Calculations on the Ni_{Si} defect in sinoite (disilicon dinitride oxide) (charge -2, spin 1, about C1 symmetry, nucleus: Si with 1 O at 1.65 Å and 3 N at 1.65 to 1.76 Å, 2.99 Å from the atom with the most spin) with HSE06 yield an atomic spin population (Voronoi partitioning) of 0.005 electrons, a PAW-sphere s spin population of the atom of -0.001 electrons, a local p-channel spin population (PAW-sphere projection) of 0.001 electrons and a d contribution to the site's PAW-sphere spin magnetisation of 0.003 electrons.
Calculations on the aqueous reduction half-cell reaction [GeF₂(OH)₂(H₂O)₂] + 2 e⁻ ⇌ [GeOF₂]²⁻ + 3 H₂O with ωB97M-V/SMD//B3LYP-D4 with 12 explicit outer waters (remark: the method's mean absolute error on like measurements is 0.19 V) yield a standard reduction potential vs. SHE of -0.73 V.
Calculations on hydrogen interstitial near the heterointerface of an amorphous Y₂O₃ film on amorphous SiO₂ (site in a-SiO₂ at 3.9 Å from interface no. 1, bound to 1 O in the +1 state and to 1 Si in the -1 state) with r2SCAN (remark: one site in one model; its depth differs with its charge; the same calculation in HSE06 missed its lab check) yield a (+1/-1) charge transition level above the VBM of amorphous Y₂O₃ of 2.30 eV.
Calculations on P_Ta in a-Ta₄₀W₃₅Si₂₅ (mean of the per-site values) with RPBE on r²SCAN geometries (remark: not checked against measurements; a learned potential made the glass; some hops differ from the host atom's; only 1 site gave a value; sites were chosen for an easy hop of the host's atom) yield a vacancy binding energy, Eb, with a neighbouring Ta vacancy (positive if attractive) of 0.28 eV and a difference in vacancy-mediated diffusion activation energy from Ta self-diffusion, taken as barrier difference less vacancy binding energy of -0.42 eV.